Task: estimate the r²SCAN result for near-interfacial V_O defect with one H atom added, a-Al2O3 on a-InGa3Zn2O8 (0.8 Å into the amorphous InGa3Zn2O8 from interface 2) (remark: one site in one model; a lower structure may be missing; the passivant doesn't stay bonded at the defect; includes a wider rearrangement of the stack; not checked against measurements).
Answer: energy gain on capture of a free H atom (positive if bound), Fermi level at the a-InGa3Zn2O8 valence band maximum 4.70 eV, energy gain on capture of a free H atom (positive if bound), Fermi level at the centre of the a-InGa3Zn2O8 gap 3.85 eV and energy gain on capture of a free H atom (positive if bound), Fermi level at the a-InGa3Zn2O8 conduction band minimum 2.99 eV

Task: estimate the HSE result for Si_Ga + H near the interface of amorphous Al2O3 on amorphous InGaZnO4 (2.1 Å into the amorphous InGaZnO4 from interface 1) (remark: one site in one model; not checked against measurements).
Answer: energy gain on capture of a free H atom (positive if bound), Fermi level at the a-InGaZnO4 valence band maximum 6.03 eV, energy gain on capture of a free H atom (positive if bound), Fermi level at the centre of the a-InGaZnO4 gap 4.72 eV and energy gain on capture of a free H atom (positive if bound), Fermi level at the a-InGaZnO4 conduction band minimum 3.41 eV

Task: estimate the HISS result for O on As's site with added H near the interface of Al2O3 on As-terminated In0.5Ga0.5As(001) (4.4 Å into the In0.5Ga0.5As from interface 1, the upper As-terminated (001) face of In0.5Ga0.5As against Al2O3) (remark: one site in one model; its depth differs with its charge; not checked against measurements).
Answer: binding energy of H in the p-type limit (E_F at the In0.5Ga0.5As VBM, free-atom reference, positive if bound) 3.00 eV

Q: What does HSE give for a Ga vacancy with added H near the interface of amorphous SiO2 on amorphous InGaZnO4 (2.6 Å into the amorphous InGaZnO4 from interface 1) (remark: one site in one model; not checked against measurements)?
A: The E_bind of H (isolated-atom reference, positive = stable against loss of the atom), same charge 0 with and without the atom is 5.22 eV.